Calculated properties

r²SCAN+rVV10 run on trigonal GeSbTe (space group P-3m1, #164) finished: formation energy = -0.03 eV per atom
DFT-r2SCAN run on orthorhombic Ba2Zn5O7 (space group Pmn21, #31) finished: formation energy = -1.96 eV per atom